UGaInCl6 (space group P-31c, No. 163) by r²SCAN+U -> Vzz at the In nucleus 0.94 ×10²¹ V/m², ηQ(In) 0.00, absolute value of the nuclear quadrupole coupling constant of indium 17.6 MHz, position of the highest-frequency peak in the indium NQR spectrum 2.94 MHz, Vzz at the Ga nucleus 0.76 ×10²¹ V/m², ηQ(Ga) 0.00